Simulation summary

PBE+D3(BJ) gives a two-dimensional (2D) nanosheet of alpha-PtO2 (P-3m1, trigonal) (number of layers: 4) a cleaving energy of 0.52 J m-2.